AlN, Ga_Al–v_N pair, most stable geometry for each charge state / r2SCAN meta-GGA (remark: not checked against measurements) / Ω_rel for q = +1 with EF at the valence-band maximum: 0.9 Å³ / trace of the relaxation volume tensor for q = +1, EF at the CBM: 7.6 Å³ / slope of defect formation energy vs. (001) biaxial tensile strain, charge state +1, Fermi level at VBM: 98 meV/% / rate of change of the formation energy with uniaxial-stress tensile strain along [100], q = +1, Fermi energy at the valence band edge, lowest value over orientations: 22 meV/% / strain coefficient of the formation energy (tension positive) for uniaxial loading along [100] with free lateral relaxation, most positive over orientations, charge +1, Fermi level at EV: 41 meV/%
hcp Ru [P63/mmc], Ge on Ru's site / r2SCAN meta-GGA (remark: the same calculation in PBEsol missed its lab check) / defect relaxation volume: 0.9 Å³ / rate of change of formation energy with (001) in-plane biaxial tensile strain: 2 meV/% / strain derivative of the defect formation energy under uniaxial tension along [100]: 1 meV/%
Si, Zn_i center, most stable geometry for each charge state / DD-r²SCAN / Ω_rel for q = +2 with EF at the valence-band maximum: 10.5 Å³ / trace of the relaxation volume tensor for q = +2, EF at the CBM: 5.0 Å³ / slope of defect formation energy vs. (001) biaxial tensile strain, charge state +2, Fermi level at VBM: -82 meV/% / formation energy change per unit tensile strain under [110] uniaxial stress, q = +2, EF at the valence band maximum: -38 meV/%
B2 AlNi, P_Al center / RPBE (remark: not checked against measurements) / defect relaxation volume: -2.0 Å³ / rate of change of formation energy with (001) in-plane biaxial tensile strain: 13 meV/% / strain derivative of the defect formation energy under uniaxial tension along [100]: 4 meV/%
GaP, N_P–v_P pair, most stable geometry for each charge state / DD-r²SCAN (remark: not checked against measurements) / Ω_rel for q = +1 with EF at the valence-band maximum: -27.3 Å³ / trace of the relaxation volume tensor for q = +1, EF at the CBM: -30.1 Å³ / (dE_f/dε_∥)_min over orientations, (001) biaxial strain, tension positive, q = +1, EF = E_VBM: 113 meV/% / maximum dE_f/dε over defect orientations for biaxial tensile strain in the (001) plane, q = +1, EF at the VBM: 236 meV/% / rate of change of the formation energy with uniaxial-stress tensile strain along [110], q = +1, Fermi energy at the valence band edge, lowest value over orientations: 26 meV/% / strain coefficient of the formation energy (tension positive) for uniaxial loading along [110] with free lateral relaxation, most positive over orientations, charge +1, Fermi level at EV: 168 meV/%
monoclinic HfO2, F_i–H_i pair, most stable geometry for each charge state / DD-r²SCAN (remark: not checked against measurements) / relaxation volume of the defect with charge 0: 5.1 Å³ / slope of the defect formation energy versus biaxial strain in the (001) plane (tensile positive) for charge state 0: 21 meV/% / formation energy change per unit tensile strain under [100] uniaxial stress, defect charge 0: 14 meV/%
monoclinic ZrO2, In_i center, in the lowest-energy configuration along its migration path / DFT (PBEsol) (remark: a rival form or path lies close; not checked against measurements) / Ω_rel for q = +3 with EF at the valence-band maximum: 13.0 Å³ / trace of the relaxation volume tensor for q = +3, EF at the CBM: 15.9 Å³
C54 TiSi2 [Fddd, orthorhombic], W_Ti center / DFT (PBEsol) (remark: not checked against measurements) / defect relaxation volume: -2.7 Å³ / rate of change of formation energy with (001) in-plane biaxial tensile strain: 39 meV/% / strain derivative of the defect formation energy under uniaxial tension along [100]: 16 meV/%